Calculated properties

HSE06 on r²SCAN geometries run on InGaZnO4 in the amorphous state, O atom (neighbours Ga at 1.90 Å (which has 4 O), In at 2.11 Å (5 O), In at 2.13 Å (5 O); 2.66 Å from the defect) at an O vacancy holding one H (charge -1; as H on metal; the missing O was bonded to 1 In, 1 Ga and 1 Zn; nearest metals In at 1.8 Å, Zn at 1.9 Å, Ga at 2.1 Å, In at 2.7 Å and In at 3.5 Å) (remark: such values missed their lab check; a learned potential made the glass; it may ionize in a larger cell; metals trap two of the electrons, and in HSE06 such forms are almost never as stable as charge +1) finished: ¹⁷O quadrupolar coupling constant C_Q = 3.83 MHz, asymmetry ηQ of the quadrupole coupling tensor = 0.53
transition-state theory on r²SCAN+rVV10 run on amorphous SiO2 surface bearing 4.1 OH groups per nm², (1-ethyl-1,4-cyclohexadiene)(ethylbenzene)ruthenium adsorbed on a full inhibitor layer of trimethoxy(propyl)silane (bound by Si(nPr)(OMe)3 + H* → SiC5H13O2* + CH4O; 2.8 per nm²), less one molecule per cell,, 10 Pa gas pressure, 1.45 nm² cell (remark: not checked against measurements; one patch of a glass that a learned potential made; the slab has a lower form; with estimated vibrations) finished: log10 θ_mol,eq (fractional, non-reactive) at 250 °C = -6.2
PBEsol ΔSCF on r²SCAN+rVV10 geometries run on Ru(0001), with a quarter layer of O in hcp hollows (2×2), C atom (bonded to H and 2 O) of intact adsorbed HCOOH, coverage 0.99 per nm² (remark: not checked against measurements) finished: C 1s binding energy plus the adsorbate-free surface's work function, minus the 1s binding energy of C bonded to H and 2 O in gas-phase HCOOH = -2.94 eV
r²SCAN on r²SCAN+rVV10 geometries run on free-standing (112) slab of tetragonal (P42/nmc) HfO2 with 8 cation layers, hkl for a 3.6 × 3.6 × 5.2 Å cell, adsorbate-free, in-plane cell optimized, areas quoted as cleaved (remark: not checked against measurements; the film left that phase as it relaxed, and what it became depends on the search) finished: slab energy in excess of the bulk crystal divided by the total area of both surfaces = 1.277 J/m2, relative energy ΔE referenced to monoclinic P21/c bulk = 509.7 meV per cation, unsigned vacuum potential jump ΔV_vac between opposite faces = 0.02 eV